DFT (PBEsol) predicts that a two-dimensional structure of GaTe (gallium(II) telluride) has an EA of 3.8 eV.

DFT (PBEsol) predicts that a two-dimensional structure of SnS (tin(II) sulfide) (remark: doubtful) has an EA of 4.4 eV.

r2SCAN+rVV10 gives a two-dimensional structure of W2SSe3 (remark: doubtful) an EA of 3.6 eV.

HSE06@PBE predicts that a sheet of Bi2Br3I3 (+1.2% uniaxial strain in its plane, at right angles to a shortest lattice vector) (remark: doubtful) has an EA of 3.9 eV.

DFT (PBEsol) predicts that a sheet of HgZnBr4 (on the lattice of CdZnBr4) has an EA of 4.6 eV.

MS2 predicts that a two-dimensional structure of WSeTe (remark: doubtful) has an EA of 3.2 eV.

DFT (PBEsol) predicts that a two-dimensional structure of InS (indium monosulfide) has an EA of 4.5 eV.

r2SCAN meta-GGA predicts that a two-dimensional structure of ScSbTe2Se (remark: doubtful) has an EA of 4.7 eV.

DFT (PBEsol) gives a two-dimensional structure of tungsten molybdenum sulfide W2MoS6 (-1% biaxial strain in its plane) an EA of 3.9 eV.

vdW-DF-cx gives a two-dimensional structure of PbFI (+0.75% biaxial strain in its plane) an EA of 4.3 eV.

HSE03 predicts that a sheet of MoSe2 has an EA of 3.7 eV.

HSE06 hybrid DFT predicts that a two-dimensional structure of GeP (germanium phosphide) has an EA of 3.6 eV.

DFT (PBE) predicts that a sheet of GaS (+4.8% biaxial strain in its plane) has an EA of 4.8 eV.

DFT (PBE) gives a two-dimensional structure of ZrSSe (+2% biaxial strain in its plane) (remark: doubtful) an EA of 5.2 eV.

HSE06 hybrid DFT gives a two-dimensional structure of PtS2 (platinum(IV) sulfide) an EA of 4.3 eV.

HSE06@PBE predicts that a sheet of HfSSe has an EA of 4.7 eV.

HSE06@PBE gives a sheet of MgI2 (+1.6% uniaxial strain in its plane, at right angles to a shortest lattice vector, other dimensions held) an EA of 2.4 eV.

DFT (PBEsol) predicts that a sheet of RbF has an EA of 0.8 eV.

DFT (PBEsol) predicts that a two-dimensional structure of Sn2Ge2Se5S3 (remark: doubtful) has an EA of 5.7 eV.

HSE03 predicts that a sheet of SnYSbTe4 (on the lattice of SnBiSbTe4) (remark: doubtful) has an EA of 5.5 eV.

PBE0@PBE predicts that a sheet of WMoSe4 (+3% biaxial strain in its plane) has an EA of 3.6 eV.

revPBE gives a two-dimensional structure of Ti2S3Se (+2% uniaxial strain along a shortest lattice vector, other dimensions held) an EA of 5.7 eV.

HSE06@PBE predicts that a sheet of Sb2STe2 (+0.75% biaxial strain in its plane) (remark: doubtful) has an EA of 4.7 eV.

DFT (PBEsol) predicts that a two-dimensional structure of WAsBr (remark: doubtful) has an EA of 5.1 eV.